DFT results

With GGA-PBEsol, we obtain for Co4GeSi (space group P-6m2) (at 6 GPa) a cell volume per atom of 10.5 Å^3/atom.